Computed values

* magnesium cyanamide (MgCN2) in R-3m, No. 166, -1.6% uniaxial strain along [11-20]: r2SCAN meta-GGA volume 11 Å3/atom
* ordered Pt2Ge0.5Si0.5 in P4/mmm, No. 123: MACE-MPA-0 (machine-learned potential) volume 16 Å3/atom
* InSbS3 in C2/m, -0.5% biaxial strain in the (100) plane: HSE06+D3(BJ) volume 23 Å3/atom
* La1 Ni1 Pt1 Sn1 in R3m, No. 160: HISS+SOC volume 21 Å3/atom